one adsorbed tungsten atom on a dimerized Si(100)-(2×1) surface whose dimer atoms each carry a single hydrogen atom, allowing chemical reaction with the surface by HSE06+D3(BJ)//r2SCAN+rVV10 (remark: the same calculation in r2SCAN+rVV10 missed its lab check; an atom lies within the surface; it reacts with the surface, and a lower structure may well be missing) → binding energy against the free atom (positive if bound) 4.90 eV
ferroelectric orthorhombic hafnium(IV) oxide, tantalum substitutional on hafnium, charge -2, spin 1/2, about C1 symmetry, nucleus: Ta with 6 O at 2.06 to 2.37 Å, part of the defect and with the most spin by r2SCAN on HSE06 geometries (remark: transition-metal guests' couplings missed their lab check; this charge is never the stable one; the electron may be partly the host's own; the orbital term is left out, and may be large; the isotropic part lacks core polarization; in a test radical the isotropic part was over 25% off the all-electron value) → axial ¹⁸¹Ta hyperfine coupling b (A∥ = a + 2b) 35.7 MHz
a-In–Ga–Zn–O with cation ratio In:Ga:Zn = 4:1:1, O atom (bonded to 1 In, 1 Ga and 1 Zn; to 2 In, 1 Ga and 1 Zn without the defect; 2.66 Å from the defect) at an O vacancy holding one H (charge -1; as H on metal; the missing O was bonded to 3 In; nearest metals In at 1.4 Å, In at 2.2 Å, In at 2.6 Å, In at 3.6 Å and Ga at 3.8 Å) by DFT (r2SCAN) (remark: such values missed their lab check; a learned potential made the glass; metals trap two of the electrons, and in HSE06 such forms are almost never as stable as charge +1; includes a lasting rearrangement of the glass) → quadrupole coupling C_Q of ¹⁷O 5.04 MHz, field-gradient asymmetry η 0.25
α-cristobalite SiO2(101) with 4.9 Q³ silanols/nm², O atom (in C6H15O6Si; bonded to C and Si; accepting an H bond from O; one of 3 alike) of the adsorbed product of the step O-Si(OEt)3* + O3 → O-Si(OEt)2(OCHMe-OOOH)* (earlier: Si(OEt)4 binds at O-H and loses OEt as EtOH), θ = 0.61 nm⁻² by PBEsol ΔSCF on r2SCAN+rVV10 geometries (remark: not checked against measurements; the product may have lower forms) → core-level O 1s binding-energy shift (relative to O bonded to C and Si in gaseous Si(OEt)4) 0.81 eV
low-density amorphous InGaZnO4 (5.53 g/cm³), In atom (with a share of the trapped electrons; neighbours O at 2.18, 2.20, 2.29, 2.33 and 2.41 Å; nearest metal In at 3.11 Å; 1.89 Å from the defect) at an O vacancy with one H 2.6 Å away (charge -1; as H on metal; the missing O was bonded to 2 In and 1 Zn; the metals nearest to the vacant site are In at 1.5 Å, In at 1.9 Å, Zn at 3.3 Å, Zn at 3.4 Å and Zn at 3.5 Å) by DFT (r2SCAN) (remark: a learned potential made the glass; the structure isn't a minimum in HSE06; metals trap two of the electrons, and in HSE06 such forms are almost never as stable as charge +1) → gain of s electrons in the atom's sphere (relative to the same atom without the defect) 0.07
amorphous In-Ga oxide (In:Ga = 1:1), Ga atom (bonded to 4 O at 1.82 to 1.91 Å) (the highest in coupling of 3 such), defect-free, quenched sample 6 by DFT (r2SCAN) (remark: such values missed their lab check; a learned potential made the glass) → quadrupole coupling C_Q of ⁷¹Ga 16.6 MHz, field-gradient asymmetry η 0.53
BP (space group F-43m) doped with 6.7×10²⁰ cm⁻³ Sn occupying 1.56% of the B sublattice, regularly spaced neutral dopants, constrained to the pristine r2SCAN cell, no SO coupling by LAK on r2SCAN geometries (remark: the same calculation in HSE06 missed its lab check) → Fermi level above the valence band edge 1.849 eV, optical effective mass of the electrons 0.379 m_e, unscreened plasma energy 1.56 eV
amorphous Al2O3 bearing 7.2 fluorine atoms per square nanometer, C atom (bonded to 2 H, C and Ga; one of 2 alike) of intact adsorbed GaEt3, θ = 0.90 nm⁻² by r2SCAN ΔSCF on r2SCAN+rVV10 geometries (remark: its lab check passed, but had no case like this; one small patch, and a learned potential made the glass; the surface is metastable, as it has a lower form; a bond of the surface opens) → core-level C 1s binding energy (from the vacuum level of the adsorbate-free surface, calibrated to one measured line) 289.88 eV
a-In–Ga–Zn–O with cation ratio In:Ga:Zn = 2:1:3, O atom (bonded to 2 In, 1 Ga and 1 Zn; to 1 In, 1 Ga and 1 Zn without the defect; 3.43 Å from the defect) at an O vacancy (charge +2; the missing O was bonded to 2 Ga and 2 Zn; nearest metals Ga at 2.1 Å, Zn at 2.2 Å, Zn at 2.4 Å, Ga at 2.4 Å and Zn at 3.2 Å) by DFT (r2SCAN) (remark: not checked against measurements; a learned potential made the glass; without the cell's charged background, about 0.2 eV higher per unit of positive charge; with the core hole its sign may differ) → initial-state O 1s binding-energy shift (relative to its element's mean in the defect-free film) 0.20 eV, initial-state O 1s binding-energy shift (relative to the same atom without the defect) 0.14 eV
hafnium zirconate (HfZrO4) (space group No. 65), chromium substitutional on zirconium by DFT (r2SCAN) → distance from the Cr atom to its nearest neighbour, O (charge +2) 1.74 Å, displacement of the Cr atom from the lattice site (charge +2) 0.24 Å, distance from the Cr atom to its nearest neighbour, O (charge -2) 2.10 Å, displacement of the Cr atom from the lattice site (charge -2) 0.00 Å
bilayer of GaSe-type Ga2SSe (Se-Ga-Ga-S from the bottom) on GaSe in AbbA AbbA stacking, stacking sequence read from the bottom up, capital letters denote anions, lattice-matched by strain by optB86b-vdW (remark: not checked against measurements; sensitive to the choice of valence shells) → energy relative to AbbA BccB stacking 66.76 meV per unit cell, interlayer spacing between the facing atomic planes 3.850 Å
MnSn(CO)5Cl3(cr), molecular solid, space group: P21/c, formula units per primitive cell: 8 by r2SCAN+rVV10//rev-vdW-DF2 (remark: the same calculation in rev-vdW-DF2 missed its lab check on differences between like compounds) → static sublimation energy (no vibrations) 110.4 kJ/mol, sublimation enthalpy at 298 K 104.6 kJ/mol